* adsorbate-free Mo (110) facet, surface Mo atom (bonded to 10 Mo, and to O and C of the adsorbate; level with the adsorbate-free surface's top heavy atom; one of 4 alike) beside the adsorbed product of the step Ru(dmbd)(CO)3 → Ru(dmbd)(CO)2* + CO* (dmbd = 2,3-dimethylbutadiene), θ = 0.89 nm⁻²: r²SCAN+rVV10 (remark: the product may have lower forms) d<sub>min</sub>(Mo–Mo) 2.67 Å, Mo-Mo bond length (max) 3.15 Å, interatomic distance of the Mo-O bond (substrate to adsorbate) 2.18 Å, interatomic distance of the Mo-C bond (substrate to adsorbate) 2.20 Å